At the HSE06-D3(BJ) on r2SCAN+rVV10 geometries level, bilayer In2S3 in the α-In2Se3 structure, fourfold sides facing inward, on the sliding path from AcBbA BcCaB to AcBbA CaAbC stacking (in-plane lattice strained +2% along both axes, site letters run upward, cations lowercase and anions uppercase) (remark: not checked against measurements; a layer's own planes slip at some shifts, so it may keep its form only by symmetry) shows a change in the vacuum-to-vacuum electric potential difference, top minus bottom of -83.7 mV and a switchable out-of-plane polarization P_2D (half the absolute change in dipole per area) of 0.371 pC/m.
According to B2GP-PLYP-D3(BJ)//ωB97X-D3(BJ), gaseous FeH (name: iron monohydride) (remark: this method's mean absolute error is over its lab check's limit; spin-contaminated) has an adiabatic electron affinity of 0.86 eV.
At the DD-r2SCAN level, As replacing Se in zinc blende ZnSe (#216) (global-minimum configuration found for each charge state) (remark: not checked against measurements) shows a defect relaxation volume for q = 0 of 1.8 Å^3, a rate of change of formation energy with (001) in-plane biaxial tensile strain at charge 0 of -6 meV/%, a strain derivative of the defect formation energy for uniaxial stress along [110] (tensile strain positive), charge state 0, minimum over defect orientations of -17 meV/% and a strain derivative of the defect formation energy for uniaxial stress along [110] (tensile strain positive), charge state 0, maximum over defect orientations of 11 meV/%.
At the DFT (PBEsol) level, monoclinic (P21/c) Hf0.5Zr0.5O2 with La on 6.25% and Gd on 6.25% of cation sites and compensating vacancies on 3.12% of O sites (cell and ions relaxed to zero stress, single Hf14Zr14La2Gd2O62 SQS cell) (remark: not checked against measurements) shows an energy relative to the polar orthorhombic Pca2_1 phase of -16.5 meV per formula unit.
According to r2SCAN+rVV10 on rescaled r2SCAN geometries, interstitial I in TiC (#225) (I kicks out one C and occupies its site, HI and H2 partial pressures of 1 bar each, neglecting compound formation) (remark: not checked against measurements; the small cell strains the interstitial, raising its energy) has a log₁₀ ceq (dissolved I atoms per host atom, T = 100 °C) of -136.5, a log₁₀ ceq (dissolved I atoms per host atom, T = 400 °C) of -77.9 and a log₁₀ ceq (dissolved I atoms per host atom, T = 800 °C) of -50.6.
According to binary-encounter-Bethe (BEB) theory on G0W0 levels//ωB97X-D3(BJ), gaseous CaF2 (name: calcium difluoride) (remark: not checked against measurements) has a Maxwellian electron-impact ionization rate coefficient at Te = 2 eV of 6.7e-17 m³/s, a Maxwellian electron-impact ionization rate coefficient at Te = 3 eV of 7.4e-16 m³/s, a Maxwellian electron-impact ionization rate coefficient at Te = 5 eV of 5.8e-15 m³/s and a Maxwellian electron-impact ionization rate coefficient at Te = 10 eV of 3.3e-14 m³/s.
At the LAK on r2SCAN geometries level, a Ga atom (bonded to 4 O at 1.85 to 1.91 Å) in amorphous In-Ga-Zn oxide (In:Ga:Zn = 3:1:1) (defect-free, quenched sample 8) (remark: such values missed their lab check; a learned potential made the glass; the sign means little, as η is near 1) shows a nuclear quadrupole coupling constant C_Q of ⁷¹Ga of -14.6 MHz.
At the PBE0-D3(BJ)//ωB97X-D3(BJ) level, an intermediate of the gas-phase ligand exchange Ni(CH2CHCH2)2 + SiH3N(CH3)2 → Ni(CH2CHCH2)(N(CH3)2) + SiH3CH2CHCH2 (singlet, with both the old and the new bonds) (remark: not checked against measurements) shows an enthalpy relative to the separated reactants at 298 K of 57.3 kJ/mol.
According to r2SCAN+rVV10, the etch step (*O)Si(OH)3 + H2O(g) + H2O(g) → *OH + H2O(g) + Si(OH)4(g) (H2O breaking the last Si-O back bond, with a second H2O as the proton's relay; once the site has reacted with 2 H2O) on amorphous Si2N2O with 1.7 × 10¹⁴ NH2/cm², 3.4 × 10¹⁴ OH/cm² and 3.4 × 10¹⁴ NH/cm² (initial d(Si-O) = 1.62, 1.62, 1.63, 1.63 Å at the reacting Si, 1.62 Å bond broken, cell area 1.18 nm²) (remark: its edge-sharing tetrahedra may be unusually reactive; one patch of a glass that a learned potential made; one site of one small amorphous model; the surface is metastable, as it has a lower form) has a vacuum-referenced energy of the slab's highest occupied state after reaction and desorption of any volatile product of -5.94 eV, an E_LUMO − E_vac of the slab (after the step, any gaseous product desorbed) of -1.51 eV and a dipole moment change Δμz per cell (z pointing out of the surface, after minus before the step, any volatile product removed) of -0.08 e Å.
According to r2SCAN meta-GGA, an O atom (bonded to 3 In; 3.33 Å from the defect) at interstitial H (charge -1; as H on metal; nearest metals In at 1.8 Å, In at 1.9 Å, Zn at 2.2 Å, Zn at 3.5 Å and In at 3.5 Å) in amorphous indium-zinc oxide (5:1 In:Zn) (remark: not checked against measurements; a learned potential made the glass; usually not the lowest form at this charge; without the cell's charged background, about 0.2 eV higher per unit of positive charge; with the core hole its sign may differ) has an initial-state O 1s binding energy relative to the average for oxygen in the defect-free film of -0.12 eV and an initial-state O 1s core-level binding energy shift relative to the same atom in the defect-free structure of -0.03 eV.
According to r2SCAN meta-GGA, PtAl2 (Fm-3m) (fluorite-type structure, in shear on (111) along [-1-12], other stresses relaxed) has a modulus of rigidity at low strain of 40 GPa.
At the r2SCAN on HSE06 geometries level, the complex formed by Ga replacing Al and Ca replacing Al in wurtzite AlN (charge +1, spin 1, about C1 symmetry, nucleus: Al with 4 N at 1.86 to 1.91 Å, 5.27 Å from the atom with the most spin) (remark: the isotropic part lacks core polarization) shows a ²⁷Al isotropic hyperfine coupling constant of -11.6 MHz and an axial part b of the aluminum-27 hyperfine interaction (A∥ = A_iso + 2b) of 0.34 MHz.
According to r2SCAN + one-dimensional multiphonon theory with HSE06 coupling, a native Ga interstitial in zinc blende GaP (#216) (net spin moment: 1 μB for charge +2, 0 μB for charge +1, metastable defect configuration for charge +1) (remark: other routes probably dominate; such values missed their lab check badly, and real capture can be far faster) has a hole capture cross-section σp at 300 K via direct multiphonon emission, defect charge q = +1 before capture of 1.5e-20 cm².
At the r2SCAN on HSE06 geometries level, Rh on Al's site in α-Al2O3 (R-3c) (charge +2, spin 1, about C1 symmetry) shows a net unpaired spin on all aluminum atoms combined of 0.02 electrons, a net unpaired spin on all oxygen atoms combined of 0.93 electrons and a net unpaired spin on all rhodium atoms combined of 1.05 electrons.
According to ωB97X-D3(BJ), the first-order saddle point on the gas-phase protolysis pathway from Ta(OH)3I2 + H2O to Ta(OH)4I + HI (step 2 of the 2-step path with 2S+1 = 1) has a H-I bond distance (bond that forms during the reaction) of 1.78 angstrom and a hydrogen-iodine bond order from Mayer analysis for the bond that the reaction forms of 0.73.
According to optB88-vdW on rev-vdW-DF2 geometries, an ordered monolayer of the carboxylic acid C13H23F3O2 (R-COOH → RCOO* + ½ H2, R = 12,12,12-trifluorododecyl) on pristine (111) facet of Al (surface density 3.63 molecules per nm², 1 in each cell) (remark: not checked against measurements; a thicker slab binds a little more weakly) has an average reaction energy per adsorbate (uncoated surface and gas as reference, negative = favourable) of -3.32 eV.